Calculated properties

[r²SCAN] trigonal Hf2 N3 Nb1 (No. 164) (remark: doubtful: it includes the strain energy of another functional's geometry): formation energy per atom = -1.73 eV/atom
[HSEsol] wurtzite CdS: calculated direct band gap = 2.014 eV [lab value: band gap = 2.4 eV (bulk)]
[AM05] rhombohedral Ge1 Mg2 O6 Ti1 (No. 146) (remark: doubtful: it includes the strain energy of another functional's geometry): formation energy per atom = -2.50 eV/atom
[PBE] monoclinic Eu1 O2 Sr1 (No. 10), +2.4% [001] uniaxial strain: d_max from O to its first coordination shell = 2.618 Å, average lateral strain = -0.544 %
[optB86b-vdW] triclinic ordered Sc0.5Al0.5BN2 (No. 1), ordered, space group P1, 56% unlike pairs (remark: doubtful: it includes the strain energy of another functional's geometry): configurational energy (Pm ordering taken as zero) = -239.8 meV/atom
[PET-OMat-S (machine-learned potential)] orthorhombic Mo6 W1 (No. 69): lowest zone-center optical phonon frequency (negative if imaginary) = 60.09 cm^-1
[PBEsol] tetragonal Al1 Ge2 O6 Ta1 (No. 123), under an applied pressure of 5 GPa: volume change = -2.357 %
[LDA] monoclinic Ge2 Ni3 Zn3 (No. 6), under biaxial strain of +0.5% in the (001) plane: calculated Eg = 0.00 eV
[PBE] monoclinic Br4 Cs3 La3 Si2 (No. 9): lowest zone-center optical phonon frequency (negative if imaginary) = 21.88 cm^-1
[SevenNet-0 (machine-learned potential)] tetragonal N1 Te1 Zr2 (No. 123): second-order elastic constant C44 = 40.26 GPa, Hill-averaged Poisson ratio = 0.315, polycrystalline P-wave velocity = 5.647 km/s, polycrystalline transverse sound velocity = 2.932 km/s, θD^el = 364.8 K
[r²SCAN] orthorhombic ordered SnS1.5Se0.5 (No. 44), -1.2% [100] uniaxial strain: electron effective mass m* = 0.39 mₑ
[PBEsol] cubic Hf2 N4 Si1 (No. 227), +3% (111) biaxial strain, out-of-plane dimension fixed: ΔE vs. the undeformed cell = 34.90 meV/atom, mean in-plane stress σ∥ (positive = tensile) = 15.55 GPa
[PBEsol] Ru3Co (Imm2), +3% uniaxial strain along [010], other dimensions held: calculated Eg = 0.00 eV
[PBEsol] rhombohedral Al1 Ga2 O6 Sc1 (No. 146): calculated Eg = 4.09 eV
[HSE06+D3(BJ)] Ge5 P6 Si1, two-dimensional crystal, biaxially strained in plane by +4.8%: calculated Eg = 1.88 eV
[PBEsol] monoclinic ordered Ga0.25Al0.75N (No. 8), under biaxial strain of -1% in the (001) plane: electron effective mass m* = 0.28 mₑ